Calculated properties

1. SiC (space group P63mc), substitutional C on the Si site at the Si-core 30° Shockley partial in the basal plane, 4H polytype, Burgers vector 1/3⟨1-100⟩, line along ⟨11-20⟩, glide plane (0001), core structure: glide set, with its core atoms paired along the line, one defect per 12.3 Å of line: dielectric-dependent r2SCAN hybrid on r2SCAN geometries (remark: the same calculation in r2SCAN missed its lab check in Si) E_b to the dislocation (q = 0, E_b > 0 attractive) 1.69 eV